DFT results

HISS run on substitutional nitrogen impurity (N_O) in an amorphous oxide of Ga and Zn in the atomic ratio 1:2, O site, d(O–Zn) = 1.90, 1.92, 1.95, 2.04 Å in the pristine structure (remark: a learned potential made the glass; not checked against measurements, and a related check on crystals missed; one site in one model) finished: (+/-) transition level below the conduction band = 1.75 eV, (+/-) transition level above the valence band = 2.07 eV
r²SCAN with semicore states run on amorphous InGaZnO4, O atom (bonded to 1 In and 2 Ga at 1.84 to 2.24 Å), defect-free, quenched sample 3 (remark: such values missed their lab check; a learned potential made the glass) finished: C_Q(¹⁷O) = 4.12 MHz
r²SCAN+rVV10 run on initially bare Mo(110), after adsorbing 7.2 F per nm², 0.84 nm² cell finished: total number of ruptured back bonds in the cell = 0.0
r²SCAN + T-matrix and Boltzmann transport run on B3 AlSb, Si(Al) center, q = +1, defect density 1×10²⁰ cm⁻³, without phonon-carrier scattering (remark: this method missed its lab check on dopants that give free carriers; the defect's scattering is probably a little low) finished: 300 K lattice thermal conductivity with phonon MFPs boundary-limited to 20 nm = 5.50 W m⁻¹ K⁻¹, 300 K lattice thermal conductivity with phonon MFPs boundary-limited to 100 nm = 14.4 W m⁻¹ K⁻¹, 300 K lattice thermal conductivity with phonon MFPs boundary-limited to 1000 nm = 31.8 W m⁻¹ K⁻¹
rev-vdW-DF2 run on Zn(iPr-amd)(C2H5) adsorbed on Cu(111), iPr-amd: N,N'-diisopropylacetamidinate (remark: this method missed its lab check; some starts fell apart, so it may be short-lived) finished: chemisorption or physisorption energy (negative if bound) = -1.48 eV, reaction energy to form it from solid zinc and gaseous CH4, NH3 and H2 = 7.27 eV
ωB97X-D3(BJ) run on the gas-phase oxidative addition MoCp2 + CH4 → MoH(CH3)Cp2 finished: entropy change of the reaction at 298 K and 1 bar = -170.5 J/(mol K), zero-point energy difference (products minus reactants) = 11.4 kJ/mol
HSE06 run on c-BN, V(N) center, charge 0, spin 1/2, about D2d symmetry, nucleus: N with 4 B at 1.56 to 1.60 Å, 1.6 Å from the atom with the most spin, mean of 4 alike finished: a_iso(¹⁴N) = -1.59 MHz, ¹⁴N anisotropic hyperfine constant b (A∥ = a + 2b) = 0.30 MHz, ¹⁴N nuclear quadrupole coupling constant = 0.50 MHz, η = 0.41, atomic spin population (Voronoi partitioning) = -0.001 electrons
r²SCAN+rVV10 run on rocksalt-structured GaN with substitutional Gd at a cation fraction of 4.17%, relaxed lattice parameters and positions (zero stress), one Ga46Gd2N48 SQS, no configurational averaging (remark: the same calculation in HSE06 missed its lab check; 4f levels left out) finished: calculated band-gap energy (counting any defect levels) = 0.99 eV